Computed values

At the rev-vdW-DF2 level, the band of the bend of CH bonded to two C and Hf (mixed with the C-C stretch of CH bonded to two C and Hf; antisymmetric deformation of CH3 bonded to N; the highest in wavenumber of 6 such; 3 modes per cell) at the reacting site before the step O-H* + (O)2Hf(C5H5)(NMe2)* → (O)3Hf(C5H5)* + HNMe2 (earlier: HfCp(NMe2)3 binds at O-H and loses NMe2 as HNMe2, then the grafted group loses NMe2 as HNMe2 to another O-H) on amorphous SiO2 surface model (OH coverage = 4.1 nm⁻²) (cell covering 1.5 square nanometres) (remark: not checked against measurements; one small patch, and a learned potential made the glass) shows an absolute IR intensity A per cell (E-field perpendicular to the surface) of 2.3 km/mol.